compound; system; method; zinc-67 nuclear quadrupole coupling constant (NQCC) [MHz]; local spin population from Voronoi analysis [electrons]
wurtzite ZnO; carbon substituting for oxygen (C_O), charge 0, spin 1, about C1 symmetry, nucleus: Zn with 3 O at 1.96 to 1.98 Å and 1 C at 2.05 Å, 2.05 Å from the atom with the most spin; r2SCAN on HSE06 geometries; -9.59; 0.096